Simulation summary

AlB2-type tantalum diboride | PBE | density of states N(E) averaged over approximately EF ± 0.2 eV: 0.339 states/eV per atom | Fermi velocity averaged over the Fermi surface: 8.590 10⁵ m/s
Fe3NiP4 (space group Cm) | PBE | ρ_calc: 6.431 g/cm^3 | nearest-neighbor distance averaged over all atoms: 2.279 Å | lattice constant a: 6.165 Å | b-axis length: 6.309 Å | lattice parameter c: 4.649 Å | conventional unit-cell parameter β: 90.58 °
hcp Al (space group P63/mmc) | PBEsol | bulk modulus B0: 80 GPa [observed: Al (Fm-3m): bulk modulus = 75 GPa (pure, soft)]
ReMoS4, two-dimensional crystal, uniaxial Δa/a0 = +1%, with a the shortest lattice vector | PBE (remark: without LO-TO splitting) | ω_max(Γ): 410 cm^-1
BiSc3SeTe5, sheet | PBEsol (remark: doubtful) | E_vac − E_CBM: 4.28 eV
GaCu3 (space group Pm-3m) | LDA (remark: without LO-TO splitting) | ω_max(Γ): 244 cm^-1
Co2NiSi6 (space group P-3m1) | LAK | theoretical E_gap: 0.00 eV
VTaS5 (space group Pmm2), at 3 GPa | LDA | theoretical E_gap: 0.00 eV